ScSb3Te6, 2D form by PET-OMAD-S (machine-learned potential) (remark: doubtful: the cell and its end members may not have kept one structure) => enthalpy of mixing from the two-dimensional end members Sc2Te3 and Sb2Te3 of the same structure type -2.410 meV per atom